{"compound": "Ba16GeO17", "space_group": "P1, no. 1", "method": "r²SCAN+rVV10 with independent particles and HSE06's gap", "spread of the onset of absorption between polarisations [eV]": 0.28, "electronic permittivity by independent particles": 3.92, "limiting solar efficiency of a film 500 nm thick [%]": 3.6, "absorption coefficient at 589 nm [per μm]": 0.00}
{"compound": "gamma′-gallium monoselenide", "method": "r²SCAN with independent particles and HSE06's gap", "spread of the onset of absorption between polarisations [eV]": 1.41, "electronic permittivity by independent particles": 7.29, "limiting solar efficiency of a film 500 nm thick [%]": 20.5, "absorption coefficient at 589 nm [per μm]": 1.25, "expt.": "GaSe (phase not stated): electronic permittivity = 6.55"}
{"compound": "Lu2CuFeO6", "space_group": "P21/c, no. 14", "method": "r²SCAN+U with independent particles and r²SCAN+U's gap", "spread of the onset of absorption between polarisations [eV]": 0.33, "electronic permittivity by independent particles": 14.30, "absorption coefficient at 589 nm [per μm]": 12.24, "limiting solar efficiency of a film 50 nm thick [%]": 2.6}
{"compound": "CsZr2Ti3NbO13", "space_group": "P-1, no. 2", "system": "gap: HSE06, wavelength: 589, thickness: 500", "method": "r²SCAN with independent particles and HSE06's gap", "spread of the onset of absorption between polarisations [eV]": 0.28, "absorption coefficient at 589 nm [per μm]": 0.00, "limiting solar efficiency of a film 500 nm thick [%]": 0.0, "electronic permittivity by independent particles": 3.46, "Abbe number": 29.8}
{"compound": "BiCrMoO6", "space_group": "Pna21", "system": "gap: own, wavelength: 589, thickness: 500", "method": "r²SCAN+U with independent particles and r²SCAN+U's gap", "spread of the onset of absorption between polarisations [eV]": 0.01, "absorption coefficient at 589 nm [per μm]": 14.23, "limiting solar efficiency of a film 500 nm thick [%]": 21.2, "electronic permittivity by independent particles": 7.67}
{"compound": "Ge19S22", "space_group": "Amm2", "method": "r²SCAN+D4 with independent particles and HSE06's gap", "spread of the onset of absorption between polarisations [eV]": 1.29, "limiting solar efficiency of a film 500 nm thick [%]": 29.0, "electronic permittivity by independent particles": 7.13, "absorption coefficient at 589 nm [per μm]": 10.76}
{"compound": "MgZnIn4Ge2N8", "space_group": "Pm, no. 6", "system": "gap: own, wavelength: 589, thickness: 500", "method": "r²SCAN with independent particles and r²SCANh's gap", "spread of the onset of absorption between polarisations [eV]": 0.08, "absorption coefficient at 589 nm [per μm]": 4.39, "limiting solar efficiency of a film 500 nm thick [%]": 24.5, "electronic permittivity by independent particles": 5.64}
{"compound": "Dy9S8F11", "space_group": "C2/m, no. 12", "method": "r²SCAN+rVV10 with independent particles and HSE06's gap", "spread of the onset of absorption between polarisations [eV]": 1.31, "electronic permittivity by independent particles": 5.14, "limiting solar efficiency of a film 500 nm thick [%]": 8.9, "absorption coefficient at 589 nm [per μm]": 0.00}
{"compound": "ordered Sn0.125Ge0.875B3", "space_group": "Cm, no. 8", "system": "gap: HSE06, wavelength: 589, thickness: 500", "method": "r²SCAN with independent particles and HSE06's gap", "spread of the onset of absorption between polarisations [eV]": 0.03, "absorption coefficient at 589 nm [per μm]": 0.00, "limiting solar efficiency of a film 500 nm thick [%]": 8.7, "electronic permittivity by independent particles": 10.32}
{"compound": "AlSbO4", "space_group": "P-421m", "system": "gap: G0W0, wavelength: 589, thickness: 500", "method": "r²SCAN with independent particles and G0W0's gap", "spread of the onset of absorption between polarisations [eV]": 0.12, "absorption coefficient at 589 nm [per μm]": 0.00, "limiting solar efficiency of a film 500 nm thick [%]": 1.3, "electronic permittivity by independent particles": 3.36}
{"compound": "K2Te2", "space_group": "Pbam", "method": "r²SCAN+rVV10 with independent particles and HSE06's gap", "spread of the onset of absorption between polarisations [eV]": 1.17, "electronic permittivity by independent particles": 6.57, "limiting solar efficiency of a film 500 nm thick [%]": 12.7, "absorption coefficient at 589 nm [per μm]": 0.11}
{"compound": "Ba7SrCaSi12O15(CN2)6N8", "space_group": "P1", "system": "gap: own, wavelength: 546, thickness: 500", "method": "r²SCAN with independent particles and PBE0's gap", "spread of the onset of absorption between polarisations [eV]": 0.61, "absorption coefficient at 546 nm [per μm]": 0.00, "limiting solar efficiency of a film 500 nm thick [%]": 0.0, "electronic permittivity by independent particles": 3.00, "Abbe number": 50.4}
{"compound": "ordered Zr0.25Ti0.75O2", "space_group": "P2/c, no. 13", "system": "gap: HSE06, wavelength: 589, thickness: 500", "method": "r²SCAN with independent particles and HSE06's gap", "spread of the onset of absorption between polarisations [eV]": 0.06, "absorption coefficient at 589 nm [per μm]": 0.00, "limiting solar efficiency of a film 500 nm thick [%]": 0.0, "electronic permittivity by independent particles": 5.35, "Abbe number": 24.6}
{"compound": "Zn2TaN3", "space_group": "Imm2, no. 44", "system": "gap: HSE06, wavelength: 589, thickness: 500", "method": "r²SCAN with independent particles and HSE06's gap", "spread of the onset of absorption between polarisations [eV]": 1.17, "absorption coefficient at 589 nm [per μm]": 0.00, "limiting solar efficiency of a film 500 nm thick [%]": 1.6, "electronic permittivity by independent particles": 6.11, "Abbe number": 19.2}
{"compound": "Lu2CuMnO6", "space_group": "P21/c, no. 14", "method": "r²SCAN+U with independent particles and r²SCAN+U's gap", "spread of the onset of absorption between polarisations [eV]": 0.39, "electronic permittivity by independent particles": 6.43, "absorption coefficient at 589 nm [per μm]": 4.58, "limiting solar efficiency of a film 50 nm thick [%]": 10.6}
{"compound": "Ba4Mg2B3C9O15N9", "space_group": "R3, no. 146", "system": "gap: HSE06, wavelength: 589, thickness: 500", "method": "r²SCAN with independent particles and HSE06's gap", "spread of the onset of absorption between polarisations [eV]": 0.28, "absorption coefficient at 589 nm [per μm]": 0.00, "limiting solar efficiency of a film 500 nm thick [%]": 0.0, "electronic permittivity by independent particles": 3.23, "Abbe number": 41.0}
{"compound": "LiGaSi2SeS", "space_group": "P-3m1, no. 164", "method": "r²SCAN+rVV10 with independent particles and HSE06's gap", "spread of the onset of absorption between polarisations [eV]": 0.42, "electronic permittivity by independent particles": 7.37, "limiting solar efficiency of a film 500 nm thick [%]": 9.6, "absorption coefficient at 589 nm [per μm]": 0.25}
{"compound": "Ca6NbO8", "space_group": "Cmmm, no. 65", "system": "gap: G0W0, wavelength: 589, thickness: 500", "method": "r²SCAN with independent particles and G0W0's gap", "spread of the onset of absorption between polarisations [eV]": 0.34, "absorption coefficient at 589 nm [per μm]": 0.31, "limiting solar efficiency of a film 500 nm thick [%]": 5.1, "electronic permittivity by independent particles": 3.79}
{"compound": "ordered GeSe0.75S0.25", "space_group": "P-1, no. 2", "method": "r²SCAN+D4 with independent particles and HSE06's gap", "spread of the onset of absorption between polarisations [eV]": 0.63, "limiting solar efficiency of a film 500 nm thick [%]": 21.3, "electronic permittivity by independent particles": 11.48, "absorption coefficient at 589 nm [per μm]": 5.28}
{"compound": "Mg2Zn3(Br3)2(OH)8", "space_group": "P-1, no. 2", "method": "r²SCAN+rVV10 with independent particles and HSE06's gap", "spread of the onset of absorption between polarisations [eV]": 3.07, "electronic permittivity by independent particles": 4.87, "limiting solar efficiency of a film 500 nm thick [%]": 13.1, "absorption coefficient at 589 nm [per μm]": 0.00}
{"compound": "ScNb3O6", "space_group": "P6322, no. 182", "system": "gap: HSE06, wavelength: 1550, thickness: 500", "method": "r²SCAN with independent particles and HSE06's gap", "spread of the onset of absorption between polarisations [eV]": 0.61, "absorption coefficient at 1550 nm [per μm]": 0.00, "limiting solar efficiency of a film 500 nm thick [%]": 23.7, "electronic permittivity by independent particles": 8.48}
{"compound": "TiVO3", "space_group": "R3c", "method": "r²SCAN+U with independent particles and r²SCAN+U's gap", "spread of the onset of absorption between polarisations [eV]": 0.00, "electronic permittivity by independent particles": 10.74, "absorption coefficient at 589 nm [per μm]": 47.90, "limiting solar efficiency of a film 30 nm thick [%]": 14.0}
{"compound": "NbMoO4", "space_group": "P-421m, no. 113", "method": "r²SCAN+U with independent particles and r²SCAN+U's gap", "spread of the onset of absorption between polarisations [eV]": 0.01, "electronic permittivity by independent particles": 6.64, "absorption coefficient at 589 nm [per μm]": 11.07, "limiting solar efficiency of a film 30 nm thick [%]": 13.6}
{"compound": "Ti2O3 (dititanium trioxide)", "space_group": "Fddd, no. 70", "method": "r²SCAN+U with independent particles and r²SCAN+U's gap", "spread of the onset of absorption between polarisations [eV]": 0.38, "electronic permittivity by independent particles": 14.15, "absorption coefficient at 589 nm [per μm]": 40.62, "limiting solar efficiency of a film 30 nm thick [%]": 7.8, "expt.": "Ti2O3 (R-3c): electronic permittivity = 31.2 (in the basal plane, IR reflectance oscillator fit)"}